Calculated properties

| formula | system | functional | remark | result |
|---|---|---|---|---|
| amorphous HfO2 with 6.7 OH/nm² | reaction O-H* + Ru(EtCp)2 → O-Ru(EtCp)* + EtCpH (Ru(EtCp)2 = bis(ethylcyclopentadienyl)ruthenium) at a full inhibitor layer of 3-hexyne (bound by hexyne + H* → C6H11*; 2.5 per nm²), less one molecule per cell,, surface cell area 1.19 nm² | optB88-vdW//r2SCAN+rVV10 | not checked against measurements; from a constrained structure, not a true saddle; one patch of a glass that a learned potential made | ETS relative to the separated reactants 0.94 eV; change in transition-state energy on inhibition, inhibited minus uninhibited, most favourable site on each surface 0.54 eV |
| hydrogenated amorphous silicon carbide (a-SiC:H, 42 at.% H, Si40C44H60 cell) | reaction Si-Si + H2 → Si-H + H-Si of one molecule with one Si-Si bond, at one 2.4 Å bond picked as typical, with the attacked Si bonded to 3 C and 1 Si, and the leaving Si to 1 H, 1 C and 2 Si at angles of 106°, 107° and 115° to the bond | PBE0-D3(BJ) on r2SCAN+rVV10 geometries | barely checked against measurements; the glass is a bond-switching model; other bonds change too; probably about 0.2 eV too low, to judge by coupled cluster on molecules; the highest of 2 saddles; a higher saddle may lie on the way | reaction barrier measured from the free molecule and the empty glass 2.42 eV; E_act with respect to the molecule's most favorable state next to the bond 2.56 eV |
| amorphous Si3N4 with 4.3 NH2 and 4.3 NH per nm² | reaction N-[C3H7Cl2Si]* + Ru(EtCp)2 → N-Ru(EtCp)* + [C3H7Cl2Si]EtCp (Ru(EtCp)2 = bis(ethylcyclopentadienyl)ruthenium) at a full inhibitor layer of trichloro(propyl)silane (bound by Si(nPr)Cl3 + H* → SiC3H7Cl2* + HCl; 2.6 per nm²), 1.16 nm² cell | rev-vdW-DF2//r2SCAN+rVV10 | not checked against measurements; from a constrained structure, not a true saddle; its edge-sharing tetrahedra may be unusually reactive; one patch of a glass that a learned potential made; the slab has a lower form | ETS relative to the separated reactants 5.37 eV; activation energy from the adsorbed state 6.18 eV |
| bare Ru(0001) slab | reaction Ru(C6H6)(chd) → C12H13Ru* + H* (by C-H scission; Ru(C6H6)(chd) = (benzene)(1,3-cyclohexadiene)ruthenium) at a full inhibitor layer of acetylacetone (enol) (bound by Hacac → C5H7O2* + ½ H2; 2.5 per nm²), less one molecule per cell,, surface cell area 1.57 nm² | r2SCAN+rVV10 | not checked against measurements; a spectator ligand has slipped on or left its metal | ETS relative to the separated reactants 0.09 eV; activation energy from the adsorbed state 1.08 eV; change in transition-state energy on inhibition, inhibited minus uninhibited, most favourable site on each surface 3.22 eV; ΔEr for forming the adsorbed products from the non-interacting reactants -0.53 eV |